DFT results

crystal  symmetry  functional  remark  theoretical energy gap [eV]  measured
CuAg₃S₂  R3̄m  hybrid DFT (HSE06)  -  2.5  CuAg3S2 (jalpaite, I41/amd): band gap 1.05 eV (298 K, direct)
K2TbTmTe4  P2/m  hybrid DFT (HSE06)  4f levels left out  1.9  -
Sn₂Pd₂TaY  Pmn2₁  hybrid DFT (HSE06)  -  0.5  -
Na2Cu2(P2O7)F2  C2/c  r2SCAN+U  -  2.7  -
ErPbCsCl₆  P312  hybrid DFT (HSE06)  4f levels left out  5.5  -
K2ReI2Br4  C2/m  hybrid DFT (HSE06)  -  2.6  -
Cr₂NiS₄  C2/m  hybrid DFT (HSE06)  -  1.6  -
K2Pb3F8  C2/m  hybrid DFT (HSE06)  -  4.5  -
Ba2GaSn4  P21/m  hybrid DFT (HSE06)  -  0.0  -
Co₂₀W₃B₆  Fm3̄m  DFT (r2SCAN)  -  0.0  -
BiBa₄Br₃  Cmmm  hybrid DFT (HSE06)  -  0.0  -
NbEu₂Li₃N₄  C2/c  hybrid DFT (HSE06)  -  1.7  -